First-principles data

Q: What does GGA-PBEsol give for the band of the O-H stretch of hydrogen-bonded OH bonded to Si (the 3rd highest in wavenumber of 3 such; one mode per cell) at the reacting site after the step O-H* + Si(nPr)(OMe)3 → O-Si(OMe)3* + C3H8 on α-cristobalite SiO₂(101) surface with 4.9 single silanol groups per nm² (supercell cross-section 1.6 nm²) (remark: such values missed their lab check in r2SCAN+rVV10; the product may have lower forms)?
A: The harmonic wavenumber is 3108 cm-1.